Within rev-vdW-DF2, a 5-layer stack of WSe2 in AbA BcB CbC AcA CaC stacking (stacking notation starts at the bottom, capitals mark anions) (remark: not checked against measurements) is found to have a separation of the closest atomic planes of layers 1 and 2 (numbered bottom to top) of 3.185 angstrom, a separation of the closest atomic planes of layers 2 and 3 (numbered bottom to top) of 3.177 angstrom, a separation of the closest atomic planes of layers 3 and 4 (numbered bottom to top) of 3.187 angstrom and a separation of the closest atomic planes of layers 4 and 5 (numbered bottom to top) of 3.178 angstrom.
The reaction HfCl4 → HfCl3* + Cl* at a full inhibitor layer of pyridine (bound by pyridine → C5H4N* + ½ H2; 4.5 per nm²), less one molecule per cell, on TiN (100), bare (1.78 nm² periodic slab, gas held at 10 Pa) was studied in transition-state theory on optB88-vdW//r2SCAN+rVV10 (remark: not checked against measurements; an unconfirmed saddle; other bonds change too; the product can fall back, so it assumes a further step that takes 1 s; with estimated vibrations), where its log10 of the net rate per site in s⁻¹ at 150 °C, ignoring competing reactions equals -5.2, its log10 of the net rate per site in s⁻¹ at 250 °C, ignoring competing reactions equals -6.7 and its log10 of the net rate per site in s⁻¹ at 350 °C, ignoring competing reactions equals -7.7.
Within r2SCAN+rVV10//rev-vdW-DF2, Ta((CH3)3CN)(N(CH3)2)3(NH3) adsorbed on N-terminated ε-TaN(10-11) (remark: the same calculation in rev-vdW-DF2 missed its lab check) is found to have an E_f (vs. Ta(s), CH4(g), NH3(g), H2(g)) of 4.14 eV.
The reaction O-H* + Ru(dmbd)(CO)3 → O-Ru(CO)3(dmbd·H)* (Ru(dmbd)(CO)3 = tricarbonyl(2,3-dimethylbutadiene)ruthenium) at a full inhibitor layer of acetic acid (bound by AcOH + OH* → C2H3O2* + H2O; 0.7 per nm²) on methylated amorphous SiO2 with 2.8 Si-CH3/nm² and 1.4 OH/nm² (model of SiOCH) (1.45 nm² supercell) was studied in ωB97M-V//r2SCAN+rVV10 (remark: not checked against measurements; one patch of a glass that a learned potential made; the slab may have a lower form), where its energy of the adsorbed products relative to the separated reactants equals 1.43 eV.
Within HSE, YPdIn [P-62m, #189] (r2SCAN lattice parameters and atomic positions) is found to have a mean Fermi velocity v_F of 5.51 ×10⁵ m/s.
Within r2SCAN with HSE06 band edges, Er on Cu's site in Cu2O [Pn-3m] (remark: spin-orbit coupling matters here, and is left out; may be too deep; the carriers probably lie mostly on the host's atoms; only probably shallow; 4f levels left out) is found to have a (0/+) CTL above the VBM of 1.83 eV and a (0/+) CTL below the CBM of 0.20 eV.
Pd3In [Pm-3m] ((111) top surface, current in that plane and perpendicular to [10-1], single crystal with fully diffuse surfaces) was studied in r2SCAN + a Boltzmann size-effect model (remark: not checked against measurements; its bulk resistivity comes from a calculation that missed its lab check), where its electrical resistivity as a 5 nm thin film at 295 K equals 20.1 micro-ohm cm, its electrical resistivity as a 10 nm thin film at 295 K equals 15.3 micro-ohm cm and its electrical resistivity as a 20 nm thin film at 295 K equals 12.7 micro-ohm cm.
A Si atom (bonded to 3 Si at 2.37 to 2.38 Å; 0.0 Å from the defect's centre; 0.3 Å into the Si from the interface) at a Si dangling bond (backed by three Si, a centre of the Pb family) (charge -1; 0.3 Å into the Si from the interface) in a stack of SiO2/Si(111) was studied in r2SCAN ΔSCF on HSE06 geometries (remark: atoms' shifts narrowly missed their lab check; one small model of the interface; the frozen core made Si's shifts 12% too large in test molecules), where its Si 2p core-level shift (CLS) referenced to the same atom in the defect-free cell equals -1.52 eV.
Within rev-vdW-DF2, TiBr4 on clean NiSi(010) (Pnma setting, b the shortest axis) (intact molecule, surface coverage 0.89 nm^-2) (remark: not checked against measurements; may include a relaxation of the slab itself; the thin slab distorts; the surface is metastable, as it has a lower form; at best metastable, as a reacted form is lower in r2SCAN+rVV10) is found to have an energy of adsorption, negative when adsorption is favorable of -1.97 eV.
Lithium at an interstitial site in HfZrO4 [P-1, #2] (ordered alloy, chemical potentials referenced to the elemental phases) was studied in r2SCAN with HSE06 band edges (remark: a lower state may be missing; not checked against measurements), where its formation energy (E_F = E_g/2) equals -1.17 eV and its favoured charge state with the Fermi energy at the middle of the band gap equals 1 e.
the gas-phase electron-impact dissociative ionization RuOF4 + e⁻ → O⁺ + RuF4 + 2e⁻ was studied in ωB97M-V//ωB97X-D3(BJ) (remark: not checked against measurements), where its thermodynamic threshold energy at 0 K equals 17.00 eV.
a free-standing HfO2 slab (parent phase: polar orthorhombic Pca21, orientation: (001), cation layers: 6) (polar axis [001], 2 × (O → NH) per side per 26 Å², surfaces named by the polarization before relaxation) was studied in LDA on r2SCAN+rVV10 geometries (remark: not checked against measurements; the film left that phase as it relaxed, and what it became depends on the search; rough, as the bare film leaves this phase), where its total-energy change per substitution of NH for O on the bare film, with uptake of NH3 and release of H2O (negative when energetically favoured) equals 0.910 eV.
Within LDA, bilayer WSi2N4 in the parallel AbBcBbA BcCaCcB configuration (anions in capital letters, lowest plane first, gate-doped equally from both sides, carrier distribution at 300 K, atoms not allowed to move, steps give the vacuum over the slab relative to that under it, both extrapolated to the plane equidistant from the topmost and bottommost atoms) (remark: the same calculation in r2SCAN+rVV10 missed its lab check) is found to have a potential step ΔV at 3×10¹³ cm⁻² hole doping of 15.0 mV, a potential step ΔV at 1×10¹³ cm⁻² hole doping of 42.4 mV, a potential step ΔV at 0.3×10¹³ cm⁻² hole doping of 93.2 mV, an electrostatic potential step Δφ in the undoped limit of 138.8 mV, a step in electrostatic potential with 0.3×10¹³ excess electrons per cm² of 83.9 mV and a step in electrostatic potential with 1×10¹³ excess electrons per cm² of 26.7 mV.
An S atom (in CH3S; bonded to C, and to 3 Mo of the surface) of reacted MeSH (split into CH3S (on Mo) and H (on Mo)) on pristine molybdenum (110) substrate (surface concentration Γ = 0.89 nm⁻²) was studied in r2SCAN ΔSCF on r2SCAN+rVV10 geometries (remark: not checked against measurements; other products may be lower), where its core-level S 2p3/2 binding-energy shift (relative to S bonded to H and C in gaseous MeSH, after adding the adsorbate-free surface's work function) equals -1.97 eV, its initial-state part of the S 2p3/2 shift (relative to S bonded to H and C in gaseous MeSH, after adding the adsorbate-free surface's work function) equals 1.89 eV and its final-state (screening) part of the S 2p3/2 shift (relative to S bonded to H and C in gaseous MeSH, after adding the adsorbate-free surface's work function) equals -3.86 eV.
aqueous-phase scission of the silicon–oxygen bond in Si(OSiH3)(OH)2-OSiH3 (a molecular model for SiO2) by HF (no further explicit waters, etchant at 1 mol/L, associative path) was studied in ωB97M-V/SMD//B3LYP-D4 (remark: this method missed its lab check), where its gas-phase electronic contribution to the activation free energy at 25 °C equals 63.6 kJ mol⁻¹, its solvation part of ΔG_act (continuum model, T = 25 °C) equals -13.6 kJ mol⁻¹, its zero-point correction to the Gibbs free energy barrier at 25 °C equals 11.7 kJ mol⁻¹, its thermal correction to ΔH‡ at 25 °C (ZPE not included) equals -5.4 kJ mol⁻¹ and its contribution of the entropy of activation to ΔG‡ at 25 °C (−TΔS‡) equals 42.3 kJ mol⁻¹.
the loss of one Cl atom from adsorbed AlCl2 to the Al/Ni-terminated NiAl(110) surface, leaving AlCl* and Cl* was studied in rev-vdW-DF2 (remark: the saddle has no imaginary mode on a rigid slab), where its breaking Al-Cl bond distance at the TS equals 3.14 angstrom, its net charge on the adsorbate at the saddle point (Bader partitioning) equals 0.04 e and its ZPE(TS) − ZPE(reactant state) equals -0.01 eV.